1. Hf<sub>5</sub>Re<sub>4</sub>Cu (#123): r2SCAN bulk modulus B 189 GPa